ZrPt2Se5Te (Cm) | SCAN+rVV10 | energy of formation -0.73 eV/atom
Cu2ScInO2Te2 (P4mm) | HSEsol | lowest optical phonon at the zone centre (negative if imaginary) 21.14 cm⁻¹
ordered AlSb0.2As0.8 (Immm) | DFT (LDA) | density of states within about 0.2 eV of the Fermi level 0.390 states/eV per atom
YPt3P (I4mm) | rev-vdW-DF2 | density of states within about 0.2 eV of the Fermi level 0.385 states/eV per atom